Computed values

Task: estimate the r²SCAN result for Ge on Si's site next to N on Si's site in diamond cubic Si [Fd-3m] (charge 0, C3v symmetry, atom: the defect's N, with 3 Si as neighbours).
Answer: Einstein wavenumber ν̃_E in the stiffest direction with the remaining atoms held fixed 595 1/cm, Einstein wavenumber along the intermediate principal axis (all other atoms fixed) 589 1/cm and ν̃_E (softest axis, all other atoms fixed) 312 1/cm